orthorhombic CuPt2Co2(0 1 0) surface (Imm2), 7.2 Å film by BLYP => net magnetic moment μ 0.84 μ_B/atom
cubic PuB12 (Fm-3m) by LDA => net magnetic moment μ 0.32 μ_B/atom
orthorhombic CrSbS3(0 0 1) surface (Pnma), 12.5 Å film by HSE12 => net magnetic moment μ 0.60 μ_B/atom
tetragonal Al3Mn(1 0 0) surface (P42/mnm), 6.2 Å film by r²SCAN+rVV10 => net magnetic moment μ 0.71 μ_B/atom
hexagonal Fe3Mn(0001) surface (P63/mmc), 5.8 Å film by r²SCAN => net magnetic moment μ 3.12 μ_B/atom
tetragonal Ga4Co5Fe(1 1 0) surface (P4/mmm), 6.0 Å film by HSE06 => net magnetic moment μ 1.05 μ_B/atom
Ni3Co2As2, (010) thin film, about 11 Å thick (on the ordered crystal's own axes), with Fe for the outermost Co by HSE06 => net magnetic moment μ 0.76 μ_B/atom
LiCrBr4 (P2/m), sheet, 2 layers by HSE06 => net magnetic moment μ 0.50 μ_B/atom
tetragonal AlFe2Cr(1 1 0) surface (P4/mmm), 7.8 Å film by GGA-PBEsol (remark: doubtful) => net magnetic moment μ 0.04 μ_B/atom
monoclinic NiCo3V2 (C2) by GGA-PBEsol => net magnetic moment μ 0.25 μ_B/atom
Fe2AlSi (P4/mmm), (110) surface, 11.8 Å film by LDA => net magnetic moment μ 0.28 μ_B/atom
tetragonal Pt3Fe2V (P4/mmm) by r²SCAN => net magnetic moment μ 1.12 μ_B/atom
monoclinic UNa2S3(0 1 0) surface (C2/m), 11.9 Å film by GGA-PBEsol => net magnetic moment μ 0.33 μ_B/atom
monoclinic Co2NbTe3 (P21/m) by r²SCAN+rVV10 => net magnetic moment μ 0.41 μ_B/atom
NiCo2, (001) thin film, about 10 Å thick ({100} on the underlying cubic axes) by HSE06 => net magnetic moment μ 1.54 μ_B/atom
KMnF4 (P21/c) by BEEF-vdW => net magnetic moment μ 0.67 μ_B/atom